Calculated properties

HgPb3Se2Te2 [P3m1, No. 156] by DFT-HSE06 => calculated band gap 1.2 eV